DFT results

PET-OMat-S (machine-learned potential) gives the Ta-Ru compound Ta5Ru3 (space group Cmmm) (remark: without LO-TO splitting) a highest Γ-point phonon frequency of 210 1/cm.